Calculated properties

With PBEsol, we obtain for wurtzite-structure GaN with 58.3% of its cation sites occupied by Sc (stress-free, one quasi-random Sc28Ga20N48 cell, single domain) (remark: the same calculation in r2SCAN+rVV10 missed its lab check) a film piezoelectric modulus d33,f under substrate clamping, along c of 39.93 pm/V.
Calculations on wurtzite-structure ZnO with 8.33% of its cation sites occupied by Ca ((0001) film at -2% biaxial strain, one quasi-random Zn44Ca4O48 cell, single domain) with LDA (remark: the same calculation in r2SCAN+rVV10 missed its lab check) yield a clamped-film piezoelectric coefficient d$_{33}$,f along the film normal of 4.63 pm/V.